According to transition-state theory on HSE06-D3(BJ)//r²SCAN+rVV10, the reaction [C3H3N2]H* + Hf(NMe2)4 → [C3H3N2]Hf(NMe2)3* + HNMe2 (Hf(NMe2)4 = tetrakis(dimethylamido)hafnium) at a full inhibitor layer of imidazole (bound by imidazole + OH* → C3H3N2* + H2O; 3.3 per nm²), less one molecule per cell, on a-HfO2 with an OH site density of 6.7 sites/nm² (1.19 nm² surface unit cell, gas-phase pressure of 10 Pa) (remark: not checked against measurements; an unconfirmed saddle; one patch of a glass that a learned potential made; other bonds change too; with estimated vibrations) has a log10 of the site-normalised net rate (s⁻¹) at 150 °C, parallel reactions not considered of 4.1, a log10 of the site-normalised net rate (s⁻¹) at 250 °C, parallel reactions not considered of 4.1 and a log10 of the site-normalised net rate (s⁻¹) at 350 °C, parallel reactions not considered of 4.0.